First-principles data

With HSE06, we obtain for GaAsO<sub>4</sub> [C222<sub>1</sub>, orthorhombic] a calculated energy gap of 5.50 eV.